Calculated properties

crystal  case  theory  remark  result
free-standing 1T-SnS2 monolayer with Cl at the S site  -  rev-vdW-DF2  depends on the cell's size; a lower bound, as the guest's own compounds aren't counted; not checked against measurements  energy of formation when neutral, tin-rich, taking chlorine from Cl2 gas -1.10 eV; energy of formation when neutral, sulfur-rich, taking chlorine from Cl2 gas -0.55 eV
SiO2 (amorphous, dried, strained and exposed Si, free OH: 1.4/nm²)  Cl atom (bonded to Si of the surface) of reacted ZrCl4 (split into Cl3Zr (on O) and Cl (on Si)), surface concentration Γ = 0.69 nm⁻²  r²SCAN on r²SCAN+rVV10 geometries  one small patch, and a learned potential made the glass; the surface is metastable, as it has a lower form; other products may be lower  ground-state q_Bader(Cl) -0.76 e; atoms-in-molecules (AIM) charge on Cl with the core vacancy present and its charge counted 0.05 e; screening electrons gained by the adsorbate with the core hole (Bader count, which overstates charge transfer) 0.17
Cl2 on clean C54-TiSi2(001)  coverage 0.64 per nm², reacted: split into 2 × Cl (on Ti), 1 Cl-Cl bond opened  optB88-vdW  not checked against measurements; the thin slab distorts; the surface is metastable, as it has a lower form  energy change on reactive adsorption of the gas-phase molecule (negative if exothermic) -5.79 eV
decomposition of chemisorbed or physisorbed SiF4 to surface-bound SiF3 and F on Co/Si-terminated CoSi(100)  -  rev-vdW-DF2  DFT didn't follow the whole path  transition-state F–Si bond length for the bond being broken 2.25 Å; rigid-slab imaginary frequency at the first-order saddle point, given as a positive number 155 cm-1; transition-state net Bader charge of the adsorbate -0.68 e; E_ZPE(TS) − E_ZPE(IS) -0.06 eV
amorphous ternary oxide containing gallium and zinc in a mole ratio of 5 to 1  Ga atom (neighbours O at 1.88, 1.89, 1.92, 2.02 and 2.30 Å; H at 1.90 Å; nearest metal Zn at 2.84 Å; 1.9 Å from the defect) at an O vacancy holding one H (charge 0; as H on metal; the missing O was bonded to 3 Ga; nearest metals Ga at 1.8 Å, Ga at 2.0 Å, Ga at 2.1 Å, Ga at 3.2 Å and Ga at 3.4 Å)  r2SCAN  not checked against measurements; a learned potential made the glass; it may ionize in a larger cell; this method's Ga and In couplings were 30 to 70% too small in two measured radicals; the isotropic part lacks core polarization; this form is never the stable one in HSE06  isotropic ⁶⁹Ga hyperfine interaction A_iso 97.0 MHz; smallest-magnitude principal component of the ⁶⁹Ga HFC tensor 92.0 MHz; principal ⁶⁹Ga hyperfine coupling constant of intermediate magnitude 92.0 MHz; largest-magnitude principal component of the gallium-69 hyperfine interaction 106 MHz
amorphous In-Ga-Zn oxide (In:Ga:Zn = 2:1:3)  H atom (neighbours Zn at 1.67 Å (which has 3 O), In at 1.96 Å (4 O); nearest O at 2.57 and 2.77 Å) at interstitial H (charge -1; as H on metal; nearest metals Zn at 1.7 Å, In at 2.0 Å, Zn at 3.0 Å, In at 3.0 Å and Zn at 3.5 Å)  HSE06 on r²SCAN geometries  such values missed their lab check, which had only other elements; a learned potential made the glass; usually not the lowest form at this charge  electric quadrupole coupling constant C_Q of the ²H nucleus 0.064 MHz; quadrupolar asymmetry 0.23
CH3NCCH on Ru(10-11)  -  rev-vdW-DF2  -  shortest interfacial C–Ru bond, adsorbate C to surface Ru 2.05 Å; shortest interfacial N–Ru bond, adsorbate N to surface Ru 2.11 Å; intramolecular C–H bond length of the adsorbed species 1.10 Å; adsorbate C–C bond length 1.40 Å; longest carbon-nitrogen bond length in the adsorbate 1.47 Å
reaction Ni(CH2CHCH2)Cp(g) + 1/3 Si3H8(g) → NiSi(s) + 8/5 CpH(g) + 23/15 H2(g)  -  RPBE//rev-vdW-DF2  this method missed its lab check, putting depositions too far uphill  electronic reaction energy ΔEr -1.23 eV; free energy of reaction, ΔGr, at 200 °C and a partial pressure of 1 bar for each gas -2.29 eV; free energy of reaction, ΔGr, at 300 °C and a partial pressure of 1 bar for each gas -2.49 eV; free energy of reaction, ΔGr, at 400 °C and a partial pressure of 1 bar for each gas -2.68 eV
β-Si3N4 (0001) surface with NH2 and NH densities of 6.0 and 6.0 nm⁻², respectively  reaction N-H* + AlMe2Cl → N-AlMeCl* + CH4 (first ligand exchange), 1.50 nm² surface cell  HSE06-D3(BJ)//r²SCAN+rVV10  not checked against measurements  E_ads before reaction (negative = bound) -1.90 eV; ΔE_rxn from the separated reactants to the separated products -1.43 eV; reaction energy at the most stable site found, from separated reactants to separated products -2.31 eV; reaction energy from separated reactants to adsorbed products, before desorption -1.61 eV; product desorption energy 0.18 eV
wurtzite Zn0.67Mg0.33O doped with Sn (2.08% of cation sites), charge-compensated by cation vacancies (2.08% of cation sites)  σ = 0, single SQS configuration, Zn30Mg16SnO48  r2SCAN  not checked against measurements  ε⊥^S (static, E ⊥ c) 7.51; static dielectric constant along c at fixed strain 9.21
interstitial oxygen at an asymmetric grain boundary in bcc molybdenum (Σ23, 40.5°, (5 -14 3)∥(-5 -13 6))  MLFF-screened site, rank 17 out of 86 counting from the most stable, areal solute concentration 0.66 atoms/nm²  PBEsol + Landauer transport  the same calculation in r2SCAN missed its lab check on pure metals' clean boundaries  excess specific resistance relative to the clean boundary 0.046 fΩ m²; specific resistance 0.938 fΩ m²; mean electron reflectivity seen from the (5 -14 3) grain 54.3 %; mean electron reflectivity seen from the (-5 -13 6) grain 53.8 %; specific Landauer conductance (per unit area) 0.5768 ×10¹⁵ S/m²
gas-phase reaction Ti(NHMe)4 → TiH(NHMe)3 + HN=CH2  -  ωB97M-V  -  imaginary frequency of the transition state (absolute value) 180 cm-1; length of the C-H bond being cleaved at the first-order saddle point 1.943 Å; length of the Ti-N bond being cleaved at the first-order saddle point 2.354 Å; d(Ti-H) of the forming bond in the transition state 1.774 Å